Calculated properties

Compound  Space group  Method  Remark  Highest zone-center phonon [cm⁻¹]
CrMoO₆  P42₁2, No. 90  SevenNet-0 (machine-learned potential)  without LO-TO splitting  1046